Calculated properties

We ran PBEsol ΔSCF on r2SCAN+rVV10 geometries on a surface Zn atom (bonded to 4 O; 1.3 Å below the adsorbate-free surface's top heavy atom) beside intact adsorbed iPrOH on hydroxylated wurtzite ZnO(0001) (5.6 bridging OH/nm²) (surface concentration Γ = 0.92 nm⁻²) (remark: the slab has an unscreened polarization field; the slab's own field lowers the top's lines by roughly 0.2 eV against the substrate's; its calibration, in a metal, may not carry over; at best metastable, as a reacted form is lower; a bond of the surface opens) and found that its BE(Zn 2p3/2) relative to E_vac of the surface prior to adsorption (single-line experimental calibration) is 1024.66 eV.